r2SCAN molecular dynamics run on fluorinated MgO(111), with 13.1 bridging F per nm², recoil ejection of Mg from the surface, surface-normal outward recoil, E_r = 16.58 eV, Mg with 3 Mg-O / 3 Mg-F bonds to the surface, 0.96 Å below the topmost atom, lateral cell 0.91 nm², 0 K, one trajectory finished: greatest force pulling the Mg back = 5.10 eV/Å, rise of the Mg at the greatest force = 2.87 Å, angle of its flight from the normal (as the Mg comes clear) = 0 degrees, kinetic energy of its lateral motion (as the Mg comes clear) = 0.00 eV, kinetic energy of the slab (as the Mg comes clear) = 2.34 eV, largest displacement in the slab (as the Mg comes clear) = 0.62 Å